Computed values

compound; case; functional; remark; core-electron binding energy shift ΔCEBE of In 3d from the In mean in the defect-free film [eV]
a-InGaZnO₄ cooled at a rate of 3 × 10¹² K/s; "In atom (neighbours O at 2.06, 2.06, 2.15, 2.20 and 2.26 Å; nearest metal Ga at 3.17 Å; 2.33 Å from the defect) at an O vacancy (charge +2; the missing O was bonded to 3 In; nearest metals In at 1.9 Å, In at 2.3 Å, In at 2.3 Å, Ga at 3.0 Å and Ga at 3.5 Å)"; r²SCAN ΔSCF; "not checked against measurements; a learned potential made the glass; without the cell's charged background, about 0.2 eV higher per unit of positive charge"; 0.12